Simulation summary

Within r²SCAN+rVV10, a wurtzite Al<sub>0.67</sub>Sc<sub>0.33</sub>N(0001) thin-film capacitor with its top and bottom Mo(110) electrodes shorted together (8 cation planes thick, ordered alloy with zigzag chains of the rarer cation, bcc Mo strained to fit the film, abrupt single-domain model, with Ta in place of the metal of the electrode's first plane at its top interface, polarized away from the top interface) (remark: not checked against measurements) is found to have a top-interface electron Schottky barrier shift with respect to the unmodified interface of -0.31 eV.